First-principles data

crystal, space group, system, theory, remark, result
"GaN (wurtzite), Ca content 4.17% and Hf content 4.17% of cation sites", -, "stress-free, one quasi-random Ga44Ca2Hf2N48 cell, single domain", r2SCAN+rVV10, this method missed its lab check, "piezoelectric modulus d33 4.1 pm/V; piezoelectric modulus d31 -1.9 pm/V; piezoelectric modulus d15 -3.6 pm/V; piezoelectric strain coefficient d33,f of a laterally clamped film, along c 2.90 pm/V"
"wurtzite-structure (B4) CoO(0001) with 5.7 bridging OH per nm², standing in for the native oxide of cobalt", -, "reaction Mo(CO)6 → Mo(CO)5* + CO, 1.40 nm² cell", optB88-vdW//r2SCAN+rVV10, r2SCAN+rVV10 missed its lab check on barriers; this method nearly closes the oxide's gap, "energy barrier with respect to the adsorbed state 0.78 eV; transition-state level, with the zero of energy at the separated reactants 0.17 eV"
SiC (silicon carbide), "P6₃mc, hexagonal", "lattice Si atom given an initial recoil energy, 4H polytype, on one of the polytype's inequivalent sites, bonded to 4 C, 192-atom cell at 0 K, kicked about 3° off the line of one of its bonds, away from that neighbour, 69° from pointing at a bonded neighbour, 69° from the c axis, on a line that passes 1.6 Å from the C atom 3.2 Å ahead, one trajectory after a recoil of 24.8 eV", PBEsol on r2SCAN geometries, not checked against measurements, trajectory maximum of E_pot − E_pot(perfect crystal) 20.31 eV
W, Im-3m, Mo on W's site at the top of the slip by 1/2[11-1] on (112), DFT-r2SCAN, not checked against measurements, "ΔE_seg (site adjacent to the fault plane, nearest position, negative = segregation favored) -0.079 eV"
the reaction CCC* → C2* + C* on Al/Rh-terminated RhAl(110), -, -, harmonic transition-state theory on RPBE//rev-vdW-DF2, -, "log10(kf/s⁻¹) at 200 °C -0.8; log10(kf/s⁻¹) at 300 °C 1.7; log10(kf/s⁻¹) at 400 °C 3.4; log10 of the reverse rate coefficient in s⁻¹ per surface site at 300 °C, for unit coverages of the reacting species 3.1"
anatase titanium dioxide, "I4₁/amd, tetragonal", "F_O–Hᵢ center, charge +2, atom: F with 3 Ti at 2.07 to 2.22 Å and 2 O at 2.48 Å, part of the defect", PBEsol ΔSCF on r2SCAN geometries, "such values missed their lab check, which had only other elements", F 1s BE shift referenced to the fluorine-on-oxygen defect with charge +1 0.01 eV
first reaction intermediate formed when HF breaks the Si-O bond of Si(OSiH₃)₃-OSiH₃ (a model cluster for SiO₂) in water, -, "3 further explicit waters, etchant at 1 mol/L, associative path; at this point: adduct", ωB97M-V/SMD//B3LYP-D4, -, Si-O WBO (bond to leaving group) 0.53; central Si atomic charge (IAO) 1.89 e; IAO partial charge of the leaving oxygen atom -0.97 e; Si-F WBO (newly formed bond) 0.44
the reaction SiHN(CH3)2* → SiN(CH3)2* + H* on Mo(111), -, -, harmonic transition-state theory on rev-vdW-DF2, this method missed its lab check on barriers, "log10(kf/s⁻¹) at 200 °C 11.7; log10(kf/s⁻¹) at 300 °C 12.0; log10(kf/s⁻¹) at 400 °C 12.2; log10 of the reverse rate coefficient in s⁻¹ per surface site at 300 °C, for unit coverages of the reacting species 9.0"
wurtzite GaN doped with 8.33% La on the cation sites, -, "(0001) film at 0% biaxial strain, one quasi-random Ga44La4N48 cell", r2SCAN+rVV10, -, effective coordination number around Ga 4.0; average bond distance of Ga to its bonded neighbors 1.956 Å; effective coordination number around La 4.1; average bond distance of La to its bonded neighbors 2.326 Å; effective coordination number around N 3.8; average bond distance of N to its bonded neighbors 1.961 Å
the reaction CCHCHCHC* → CHCHCHC* + C* on Si-terminated ZrSi2(021) (axes c < a < b), -, -, rev-vdW-DF2, -, "dTS(C–C) of the breaking bond 2.18 Å; modulus of the imaginary harmonic frequency of the transition structure on a rigid slab 209 cm-1; q_ads(TS), net Bader charge -4.11 e; ZPE difference between transition state and initial state -0.06 eV"
zinc-blende SiGe, F-43m, "interstitial B, an ordered alloy, charge -1, Cs symmetry, local vibrational mode: the highest of 5 found about its light atoms", DFT-r2SCAN, "the defect has a further local mode, which wasn't calculated; may depend on the cell's size and k-points", KE(defect B)/KE(mode) 0.84; squared amplitude of the normalized mass-weighted eigenvector on a Si atom 2.06 Å from the defect B 0.07; kinetic energy fraction of the mode localized on the larger contributor of the 2 Si neighbors at 2.03 Å from the defect B 0.03; lower of the kinetic energy distribution (KED) fractions for the 2 silicon atoms 2.03 Å from the defect's boron 0.03; squared amplitude of the normalized mass-weighted eigenvector on a Ge atom 2.07 Å from the defect B 0.02; displacement angle θ relative to ⟨100⟩ (defect B) 15 degrees
Σ = 13 (510)[001] symmetrical tilt grain boundary decorated with cobalt in face-centred cubic Cu, -, 1.02 solute atoms per nm², DFT-PBEsol, the same calculation in r2SCAN missed its lab check; the functionals disagree on the sign, "minimum segregation energy over all sites, relative to the most stable bulk Cu site (negative if bound) 0.21 eV"